Computed values

A Hf atom (bonded to 4 I, and to O of the surface) of intact adsorbed HfI4 on hydroxyl-covered monoclinic HfO2(-111) with OH densities of 2.3 nm⁻² (terminal) and 2.3 nm⁻² (bridging) (coverage 0.76 × 10¹⁴ cm⁻²) was studied in r2SCAN+rVV10 (remark: at best metastable, as a reacted form is lower; a bond of the surface opens), where its minimum Hf–I bond length equals 2.77 Å, its distance from Hf to its farthest bonded I neighbor equals 2.89 Å, its Hf–O(surf) bond length equals 1.88 Å and its z coordinate relative to the highest non-hydrogen atom of the slab without adsorbate equals 1.2 Å.
An In atom (neighbours O at 2.09, 2.14, 2.21, 2.22, 2.23 and 2.33 Å; nearest metal Zn at 3.05 Å; 3.71 Å from the defect) at interstitial H (charge 0; as H on metal; nearest metals Zn at 1.7 Å, In at 2.2 Å, Zn at 2.3 Å, Zn at 2.7 Å and In at 3.2 Å) in amorphous In-Zn oxide (In:Zn = 1:2) was studied in r2SCAN meta-GGA (remark: a learned potential made the glass; the structure isn't a minimum in HSE06; this form is never the stable one in HSE06), where its s-like net spin within the atom's PAW radius equals -0.001 electrons, its p-projected spin density integrated over the atomic PAW sphere equals -0.001 electrons and its d-orbital spin population in the atom's PAW sphere equals 0.000 electrons.